Q: What does PET-OMat-S (machine-learned potential) give for silver indium selenide (Amm2, #38)?
A: The formation energy is -0.36 eV/atom.
Measurements on AgInSe2 (I-42d) find a formation enthalpy of -241.8 kJ/mol, or -0.6265 eV/atom.

Q: What does B1WC give for GaHg2AgSe2S2 (P1, #1) (on the lattice of AgHg2InSe2S2)?
A: The computed energy gap is 0.71 eV.

Task: estimate the r²SCAN result for Zn2HgCdS4 (I-42m, #121).
Answer: formation energy -0.72 eV/atom

Q: What does HLE17 give for Hg2Au4Ca (I4/mmm, #139)?
A: The electronic DOS in a window of about ±0.2 eV centered on the Fermi energy is 0.265 states/eV per atom.